Simulation summary

crystal  space group  case  theory  remark  result  experiment
Li2HgGeS2Se2  C2  -  MS-PBEl  -  mean atomic volume 23.4 Å³/atom  -
HfTiN2O  I4mm  -  HSE  -  calculated E_gap 2.15 eV  -
FrCu3S2  P-3m1  -  PET-MAD-S 1.6 (machine-learned potential)  doubtful: it relaxed to a cell whose proportions differ from the given one's by over 8%  formation energy -0.58 eV/atom  -
CaCoRuGe2  I-4m2  -  MACE-MPA-0 (machine-learned potential)  without LO-TO splitting  highest Γ-point phonon frequency 259 cm-1  -
LaBi2O4I  P4/mmm  -  r²SCAN  -  calculated E_gap 1.60 eV  -
In3GaAlP5  Cm  -  PET-OMat-S (machine-learned potential)  -  elastic-constant Debye temperature T_D 343.3 K  -
Ba4SeTe3  Pmmm  -  r²SCAN  -  unit-cell edge length a 4.913 Å; b-axis lattice constant 6.976 Å; length of lattice vector c 9.859 Å; calculated density 4.969 g/cc; average nearest-neighbour interatomic distance 3.443 Å; shortest Te–X distance (X in the first shell) 3.465 Å  -
HfTe2  P63mc  -  PET-OMAD-S (machine-learned potential)  doubtful: it includes the strain energy of another functional's geometry  formation energy -0.82 eV/atom  -
BaCaF2  R-3m  -0.8% uniaxial strain along [11-20]  SevenNet-l3i5+D3(BJ) (machine-learned potential)  without LO-TO splitting  highest Γ-point phonon frequency 319 cm-1  -
Ti3Fe  Immm  -  GGA-PBEsol  -  lowest optical phonon frequency at Γ (imaginary shown as negative) 153.9 cm-1  -
MgSnSbBi  R3m  -  HISS+SOC  -  density of states within about 0.2 eV of the Fermi energy 0.101 states/eV per atom  -
ZnInAsSe  R3m  +0.5% biaxial strain in the (0001) plane  r²SCAN  -  mean atomic volume 26.0 Å³/atom  -
BaYCuSe3  Cmcm  -  r2SCAN+D3(BJ)  -  mean atomic volume 25.4 Å³/atom  -
Cd4HgSeTe4  I-4  -  r²SCAN  without LO-TO splitting  highest Γ-point phonon frequency 171 cm-1  -
TiAl  P4/mmm  on the lattice of MnAl  HSE  -  calculated E_gap 0.00 eV  unstrained TiAl (phase not stated): band gap = 0 eV (metallic, no gap)
SnSi2  Imma  -1.5% biaxial strain in the (001) plane  LDA  -  density of states within about 0.2 eV of the Fermi energy 0.139 states/eV per atom  -
CaCl2  R-3m  -  TASK  -  calculated smallest valence-to-conduction band gap at the same k-point 7.508 eV  CaCl2 (Pnnm): band gap = 10.5 eV (single crystal, XPS and quantum yield)
ZnWN2  P63/mmc  -0.75% biaxial strain in the (10-10) plane  SCAN  -  calculated E_gap 0.50 eV  -
ScTa3Nb4  P4/mmm  -  GGA-PBEsol  -  calculated density 11.06 g/cc; average nearest-neighbour interatomic distance 2.839 Å; unit-cell edge length a 4.662 Å; length of lattice vector c 6.625 Å; mean distance d_avg of the 8 nearest atoms from the Sc site 2.902 Å  -
FeSi  P6/mmm  -  r²SCAN  -  formation energy -0.14 eV/atom  FeSi (P213): formation enthalpy = -19 kcal/mol (298 K)
VGaF6  R-3  +1.5% biaxial strain in the (0001) plane  GGA-PBEsol  -  mean atomic volume 12.4 Å³/atom  -
Ca3ZnO4  I4/mmm  -  MACE-MPA-0 (machine-learned potential)  -  mean atomic volume 13.1 Å³/atom  -
HfAgZn2  F-43m  -  HSE  -  density of states within about 0.2 eV of the Fermi energy 0.303 states/eV per atom; ⟨v_F⟩ 8.118 10⁵ m/s; G_VRH 30.45 GPa; isotropic Young's modulus in the Voigt–Reuss–Hill (VRH) scheme 83.63 GPa; second-order elastic constant C11 127.3 GPa; second-order elastic constant C12 101.5 GPa  -
SrNiCu2  R3m  -  r²SCAN  -  calculated density 5.958 g/cc; average nearest-neighbour interatomic distance 2.520 Å; unit-cell edge length a 4.135 Å; length of lattice vector c 15.44 Å; mean distance d_avg of the 2 nearest atoms from the Sr site 2.875 Å  -
InAlPSb  R3m  -  SCAN  -  density of states within about 0.2 eV of the Fermi energy 0.037 states/eV per atom  -
Cs2BaSn2Te4  C2/m  -  HSE  -  calculated E_gap 1.09 eV  -
Sn3Se2Te  C2/c  -  LDA  -  calculated E_gap 0.00 eV  -
CuAgCdSiTe4  I-4  -  HSE  -  calculated E_gap 1.16 eV  -
Ga2AlP3  I-4m2  +0.75% biaxial strain in the (001) plane  r²SCAN  -  strain energy per atom 0.913 meV/atom; half-trace of the in-plane stress tensor (compression negative) 1.040 GPa  -
BaCa4Te5  C2/m  -  TM  doubtful  effective mass of electrons 0.35 m_0  -
TiMnRhSi  F-43m  -  HSEsol  without LO-TO splitting  highest Γ-point phonon frequency 326 cm-1  -
TiCoAgCu  P4mm  -  GGA-PBEsol  without LO-TO splitting  highest Γ-point phonon frequency 270 cm-1  -